an isolated slab with 3 metal-atom layers built from bulk P21/c HfO2 in the (-111) orientation (uncovered surfaces) was studied in HSE06 on r2SCAN+rVV10 geometries (remark: not checked against measurements; the k-mesh can miss a band edge), where its electron affinity (EA) based on the bulk conduction band edge, averaged over the top and bottom surfaces equals 2.31 eV. Within HSE06 on r2SCAN+rVV10 geometries, an unsupported 6-cation-layer ZrO2 (001) slab cleaved from the tetragonal P42/nmc phase (indices for (a, b, c) = (3.6, 3.6, 5.2) Å, 4 H2O(ads) per 26 Å² on each side) (remark: not checked against measurements; it may have no barrier to the lower form; some molecules are loosely bound and turn easily; sensitive to the arrangement of H; only metastable; the k-mesh can miss a band edge) is found to have an electron affinity (EA) based on the bulk conduction band edge, averaged over the top and bottom surfaces of 2.55 eV. Within HSE06 on r2SCAN+rVV10 geometries, a free-standing (0001) film of 6 cation layers cut from layered hexagonal (P63/mmc) AlN (clean slab, indexed to a 3.3 × 3.3 × 4.1 Å bulk cell) (remark: not checked against measurements; the k-mesh can miss a band edge) is found to have an electron affinity (EA) based on the bulk conduction band edge, averaged over the top and bottom surfaces of 0.66 eV. Within one-shot HSE06 on r2SCAN+rVV10 orbitals and geometries, a Pca2_1 Hf0.5Zr0.5O2 (011) slab in vacuum (4 cation layers) (polar axis along c, alternating Hf and Zr planes, 1 OH⁻ adsorbed on the positive surface and 1 H⁺ on the negative surface per 37 Å² cell) (remark: not checked against measurements; sensitive to the arrangement of H; the k-mesh can miss a band edge) is found to have an E_vac − E_CBM(bulk) at the positive polar face of 2.24 eV and an EA (bulk band edge, negative polar face) of 1.11 eV. Within one-shot HSE06 on r2SCAN+rVV10 orbitals and geometries, a (100) slab in vacuum with 8 cation layers cleaved from bulk rock-salt MgO (space group Fm-3m) (1 adsorbed H2O per face in a 2×2 cell (35 Å²)) (remark: not checked against measurements; sensitive to the arrangement of H; the k-mesh can miss a band edge) is found to have an electron affinity (EA) based on the bulk conduction band edge, averaged over the top and bottom surfaces of -0.27 eV. a suspended 13-cation-layer-thick TiO2 membrane cut parallel to the (110) plane of anatase (I41/amd) (uncovered surfaces) was studied in r2SCAN+rVV10 (remark: not checked against measurements; the k-mesh can miss a band edge), where its electron affinity (EA) based on the bulk conduction band edge, averaged over the top and bottom surfaces equals 4.78 eV.